Computed values

CCSD(T)//ωB97X-D3(BJ) run on gas-phase dissociative electron attachment e⁻ + BMe2(NEt2) → BMe2⁻ + NEt2 (remark: not checked against measurements) finished: 0 K thermochemical threshold energy = 5.17 eV
CCSD(T)//ωB97X-D3(BJ) run on the gas-phase dissociative ionization e⁻ + ZnEt(iPr) → Zn(iPr) + C2H5⁺ + 2 e⁻ (remark: not checked against measurements) finished: 0 K thermochemical threshold energy = 10.94 eV
CCSD(T)//ωB97X-D3(BJ) run on gas-phase dissociative ionization e⁻ + AlMe3(PMe3) → AlMe2(PMe3) + CH3⁺ + 2 e⁻ (remark: not checked against measurements) finished: 0 K thermochemical threshold energy = 13.36 eV
PBE0-D3(BJ)//ωB97X-D3(BJ) run on gas-phase dissociative electron attachment e⁻ + LaCl2(OSiMe3) → LaCl2 + OSiMe3⁻ (remark: not checked against measurements) finished: 0 K thermochemical threshold energy = 2.83 eV
ωB97M-V//ωB97X-D3(BJ) run on dissociative ionization of gas-phase AsH2(NiPr2) by electron impact to give AsH(NiPr2)⁺ + H + 2e⁻ (remark: not checked against measurements) finished: 0 K thermochemical threshold energy = 9.21 eV
PBE0-D3(BJ)//ωB97X-D3(BJ) run on gas-phase dissociative ionization e⁻ + NbPhF4 → NbF4 + Ph⁺ + 2 e⁻ (remark: not checked against measurements) finished: 0 K thermochemical threshold energy = 10.99 eV
ωB97M-V//ωB97X-D3(BJ) run on gas-phase dissociative ionization e⁻ + SePh2 → SePh⁺ + Ph + 2 e⁻ (remark: not checked against measurements) finished: 0 K thermochemical threshold energy = 11.29 eV
PBE0-D3(BJ)//ωB97X-D3(BJ) run on gas-phase dissociative electron attachment e⁻ + Te(OH)(OtBu) → Te(OH)⁻ + OtBu (remark: not checked against measurements) finished: 0 K thermochemical threshold energy = 0.59 eV
ωB97M-V//ωB97X-D3(BJ) run on gas-phase dissociative ionization e⁻ + guan → (CH3)2CHNCNCH(CH3)2 + NMe2⁺ (rearranged) + 2 e⁻, parent molecule: the neutral radical of the N,N'-diisopropyl-2-dimethylamidoguanidinato ligand (remark: not checked against measurements) finished: 0 K thermochemical threshold energy = 6.53 eV
B2GP-PLYP-D3(BJ)//ωB97X-D3(BJ) run on gas-phase dissociative ionization e⁻ + Si(NH2)(NMe2)2 → Si(NH2)(NMe2) + NMe2⁺ (rearranged) + 2 e⁻ (remark: not checked against measurements) finished: 0 K thermochemical threshold energy = 7.60 eV
r2SCAN-D4//ωB97X-D3(BJ) run on the gas-phase ion-pair formation e⁻ + YEt2(NH2) → YEt(NH2)⁺ (rearranged) + C2H5⁻ + e⁻ (remark: not checked against measurements) finished: 0 K thermochemical threshold energy = 8.15 eV
CCSD(T)//ωB97X-D3(BJ) run on gas-phase ion-pair formation e⁻ + AlCl2(Me-amd) → AlCl(Me-amd)⁺ + Cl⁻ + e⁻, Me-amd: N,N'-dimethylacetamidinato (remark: not checked against measurements) finished: 0 K thermochemical threshold energy = 7.37 eV
B2GP-PLYP-D3(BJ)//ωB97X-D3(BJ) run on gas-phase dissociative ionization e⁻ + CoCp(PMe3) → Co(PMe3) + Cp⁺ + 2 e⁻ (remark: not checked against measurements; a ground state's spin is unsure) finished: 0 K thermochemical threshold energy = 12.36 eV
r2SCAN-D4//ωB97X-D3(BJ) run on gas-phase ion-pair formation e⁻ + Pd(NH2)(hfac) → Pd(hfac)⁺ + NH2⁻ + e⁻, hfac: hexafluoroacetylacetonato (remark: not checked against measurements) finished: 0 K thermochemical threshold energy = 10.12 eV
r2SCAN-D4//ωB97X-D3(BJ) run on the gas-phase dissociative ionization e⁻ + LaH(OEt)2 → LaH(OEt) + OEt⁺ (rearranged) + 2 e⁻ (remark: not checked against measurements) finished: 0 K thermochemical threshold energy = 10.96 eV
r2SCAN-D4//ωB97X-D3(BJ) run on gas-phase EI fragmentation pathway Cr(CO)5(OH2) + e⁻ → [Cr(CO)5]⁺ + H2O + 2e⁻ (remark: not checked against measurements; a ground state's spin is unsure) finished: 0 K thermochemical threshold energy = 9.20 eV
r2SCAN-D4//ωB97X-D3(BJ) run on gas-phase dissociative ionization e⁻ + IrCp(NCMe) → IrCp + MeCN⁺ + 2 e⁻, NCMe: acetonitrile (remark: not checked against measurements) finished: 0 K thermochemical threshold energy = 14.87 eV
ωB97M-V//ωB97X-D3(BJ) run on gas-phase dissociative ionization e⁻ + Te(tBu)Cl → Te(tBu) + Cl⁺ + 2 e⁻ (remark: not checked against measurements) finished: 0 K thermochemical threshold energy = 15.71 eV
ωB97M-V//ωB97X-D3(BJ) run on the gas-phase dissociative electron attachment e⁻ + PMe2(NEtMe) → PMe(NEtMe) + CH3⁻ (remark: not checked against measurements) finished: 0 K thermochemical threshold energy = 2.94 eV
CCSD(T)//ωB97X-D3(BJ) run on gas-phase dissociative ionization e⁻ + Hf(NMe2)(OMe) → Hf(OMe) + NMe2⁺ (rearranged) + 2 e⁻ (remark: not checked against measurements) finished: 0 K thermochemical threshold energy = 9.70 eV
PBE0-D3(BJ)//ωB97X-D3(BJ) run on gas-phase dissociative ionization e⁻ + NiH(iPr-amd) → Ni(iPr-amd) + H⁺ + 2 e⁻, iPr-amd: N,N'-diisopropylacetamidinato (remark: not checked against measurements) finished: 0 K thermochemical threshold energy = 16.22 eV
PBE0-D3(BJ)//ωB97X-D3(BJ) run on gas-phase dissociative ionization e⁻ + Mo(NCMe)2 → Mo(NCMe)⁺ (rearranged) + MeCN + 2 e⁻, NCMe: acetonitrile (remark: not checked against measurements) finished: 0 K thermochemical threshold energy = 7.49 eV
PBE0-D3(BJ)//ωB97X-D3(BJ) run on gas-phase dissociative ionization e⁻ + SiMe2(SMe) → SiMe2 + SMe⁺ (rearranged) + 2 e⁻ (remark: not checked against measurements) finished: 0 K thermochemical threshold energy = 10.87 eV
CCSD(T)//ωB97X-D3(BJ) run on the gas-phase ion-pair formation e⁻ + Al(CH2SiMe3)Cl2 → Al(CH2SiMe3)Cl⁺ (rearranged) + Cl⁻ + e⁻ (remark: not checked against measurements) finished: 0 K thermochemical threshold energy = 7.90 eV